Calculated properties

r²SCAN gives W72Y15N13 glass (remark: a learned potential made the glass; the alloy has partly unmixed; this method failed its lab check) a total thermal conductivity (T = 600 K) of 8.30 W m-1 K-1.
r²SCAN gives amorphous Mo52Ta26Ti22 (remark: a learned potential made the glass; some cells are partly ordered; this method failed its lab check) a total thermal conductivity (T = 100 K) of 2.34 W m-1 K-1, a total thermal conductivity (T = 150 K) of 3.36 W m-1 K-1, a total thermal conductivity (T = 200 K) of 4.35 W m-1 K-1, a total thermal conductivity (T = 250 K) of 5.36 W m-1 K-1, a total thermal conductivity (T = 400 K) of 8.42 W m-1 K-1 and a total thermal conductivity (T = 500 K) of 10.5 W m-1 K-1.
r²SCAN predicts that amorphous Ca70La30 (remark: a learned potential made the glass; some cells are partly ordered; this method failed its lab check) has a total thermal conductivity (T = 100 K) of 1.71 W m-1 K-1, a total thermal conductivity (T = 150 K) of 2.47 W m-1 K-1, a total thermal conductivity (T = 200 K) of 3.22 W m-1 K-1, a total thermal conductivity (T = 250 K) of 3.97 W m-1 K-1, a total thermal conductivity (T = 400 K) of 6.24 W m-1 K-1 and a total thermal conductivity (T = 500 K) of 7.76 W m-1 K-1.
r²SCAN predicts that Zr58N34Pd8 glass (remark: a learned potential made the glass; some cells are partly ordered; this method failed its lab check) has a total thermal conductivity (T = 100 K) of 1.29 W m-1 K-1, a total thermal conductivity (T = 150 K) of 1.82 W m-1 K-1, a total thermal conductivity (T = 200 K) of 2.32 W m-1 K-1, a total thermal conductivity (T = 250 K) of 2.82 W m-1 K-1, a total thermal conductivity (T = 400 K) of 4.30 W m-1 K-1 and a total thermal conductivity (T = 500 K) of 5.30 W m-1 K-1.
r²SCAN predicts that glassy Ni59Zr34Cu7 (remark: a learned potential made the glass; this method failed its lab check) has a total thermal conductivity (T = 600 K) of 9.53 W m-1 K-1.
r²SCAN predicts that amorphous Mo58Ti16P14Nb12 (remark: a learned potential made the glass; this method failed its lab check) has a total thermal conductivity (T = 600 K) of 11.2 W m-1 K-1.
r²SCAN predicts that glassy Ni65Ta30B5 (remark: a learned potential made the glass; some cells are partly ordered; this method failed its lab check) has a total thermal conductivity (T = 100 K) of 1.97 W m-1 K-1, a total thermal conductivity (T = 150 K) of 2.79 W m-1 K-1, a total thermal conductivity (T = 200 K) of 3.56 W m-1 K-1, a total thermal conductivity (T = 250 K) of 4.31 W m-1 K-1, a total thermal conductivity (T = 400 K) of 6.53 W m-1 K-1 and a total thermal conductivity (T = 500 K) of 8.02 W m-1 K-1.
r²SCAN predicts that glassy Mo72B28 (remark: a learned potential made the glass; this method failed its lab check) has a total thermal conductivity (T = 600 K) of 11.6 W m-1 K-1.
r²SCAN gives glassy C30W70 (remark: a learned potential made the glass; this method failed its lab check) a total thermal conductivity (T = 600 K) of 9.80 W m-1 K-1.
r²SCAN gives Zr66Pd21N13 glass (remark: a learned potential made the glass; this method failed its lab check) a total thermal conductivity (T = 600 K) of 8.22 W m-1 K-1.
r²SCAN predicts that glassy Ta53Zr47 (remark: a learned potential made the glass; some cells are partly ordered; this method failed its lab check) has a total thermal conductivity (T = 100 K) of 2.16 W m-1 K-1, a total thermal conductivity (T = 150 K) of 3.07 W m-1 K-1, a total thermal conductivity (T = 200 K) of 3.96 W m-1 K-1, a total thermal conductivity (T = 250 K) of 4.85 W m-1 K-1, a total thermal conductivity (T = 400 K) of 7.53 W m-1 K-1 and a total thermal conductivity (T = 500 K) of 9.36 W m-1 K-1.
r²SCAN gives glassy Ti59Ta33Ni8 (remark: a learned potential made the glass; some cells are partly ordered; this method failed its lab check) a total thermal conductivity (T = 600 K) of 9.79 W m-1 K-1.
r²SCAN predicts that glassy Mo72Ti16Y12 (remark: a learned potential made the glass; some cells are partly ordered; this method failed its lab check) has a total thermal conductivity (T = 100 K) of 2.40 W m-1 K-1, a total thermal conductivity (T = 150 K) of 3.43 W m-1 K-1, a total thermal conductivity (T = 200 K) of 4.41 W m-1 K-1, a total thermal conductivity (T = 250 K) of 5.37 W m-1 K-1, a total thermal conductivity (T = 400 K) of 8.26 W m-1 K-1 and a total thermal conductivity (T = 500 K) of 10.2 W m-1 K-1.
r²SCAN gives glassy Ni63Si28Cu9 (remark: a learned potential made the glass; some cells are partly ordered; this method failed its lab check) a total thermal conductivity (T = 100 K) of 2.68 W m-1 K-1, a total thermal conductivity (T = 150 K) of 3.87 W m-1 K-1, a total thermal conductivity (T = 200 K) of 4.99 W m-1 K-1, a total thermal conductivity (T = 250 K) of 6.09 W m-1 K-1, a total thermal conductivity (T = 400 K) of 9.27 W m-1 K-1 and a total thermal conductivity (T = 500 K) of 11.3 W m-1 K-1.
r²SCAN predicts that Zr51B20Si15P14 glass (remark: a learned potential made the glass; this method failed its lab check) has a total thermal conductivity (T = 100 K) of 1.44 W m-1 K-1, a total thermal conductivity (T = 150 K) of 2.04 W m-1 K-1, a total thermal conductivity (T = 200 K) of 2.62 W m-1 K-1, a total thermal conductivity (T = 250 K) of 3.18 W m-1 K-1, a total thermal conductivity (T = 400 K) of 4.86 W m-1 K-1 and a total thermal conductivity (T = 500 K) of 5.99 W m-1 K-1.
r²SCAN gives glassy Mg70Zn27Ag3 (remark: a learned potential made the glass; this method failed its lab check) a total thermal conductivity (T = 600 K) of 31.4 W m-1 K-1.
r²SCAN gives glassy Zr67W28Al5 (remark: a learned potential made the glass; some cells are partly ordered; this method failed its lab check) a total thermal conductivity (T = 100 K) of 2.08 W m-1 K-1, a total thermal conductivity (T = 150 K) of 2.97 W m-1 K-1, a total thermal conductivity (T = 200 K) of 3.84 W m-1 K-1, a total thermal conductivity (T = 250 K) of 4.71 W m-1 K-1, a total thermal conductivity (T = 400 K) of 7.30 W m-1 K-1 and a total thermal conductivity (T = 500 K) of 9.04 W m-1 K-1.
r²SCAN gives glassy Ni50B34W10Ta6 (remark: a learned potential made the glass; this method failed its lab check) a total thermal conductivity (T = 100 K) of 1.85 W m-1 K-1, a total thermal conductivity (T = 150 K) of 2.63 W m-1 K-1, a total thermal conductivity (T = 200 K) of 3.35 W m-1 K-1, a total thermal conductivity (T = 250 K) of 4.05 W m-1 K-1, a total thermal conductivity (T = 400 K) of 6.11 W m-1 K-1 and a total thermal conductivity (T = 500 K) of 7.50 W m-1 K-1.
r²SCAN predicts that glassy Ta76Mo19Ni5 (remark: a learned potential made the glass; some cells are partly ordered; this method failed its lab check) has a total thermal conductivity (T = 600 K) of 11.1 W m-1 K-1.
r²SCAN gives amorphous B40Mo34W16Ti10 (remark: a learned potential made the glass; this method failed its lab check) a total thermal conductivity (T = 600 K) of 9.39 W m-1 K-1.
r²SCAN predicts that glassy W52Ni37Al11 (remark: a learned potential made the glass; some cells are partly ordered; this method failed its lab check) has a total thermal conductivity (T = 600 K) of 10.4 W m-1 K-1.
r²SCAN predicts that glassy Mo72Ti16Si12 (remark: a learned potential made the glass; this method failed its lab check) has a total thermal conductivity (T = 600 K) of 12.1 W m-1 K-1.
r²SCAN predicts that glassy Zr69W19B7P5 (remark: a learned potential made the glass; this method failed its lab check) has a total thermal conductivity (T = 600 K) of 9.63 W m-1 K-1.
r²SCAN predicts that Ti30Mg28Zr23N19 glass (remark: a learned potential made the glass; some cells are partly ordered; this method failed its lab check) has a total thermal conductivity (T = 100 K) of 1.49 W m-1 K-1, a total thermal conductivity (T = 150 K) of 2.12 W m-1 K-1, a total thermal conductivity (T = 200 K) of 2.70 W m-1 K-1, a total thermal conductivity (T = 250 K) of 3.27 W m-1 K-1, a total thermal conductivity (T = 400 K) of 4.93 W m-1 K-1 and a total thermal conductivity (T = 500 K) of 6.05 W m-1 K-1.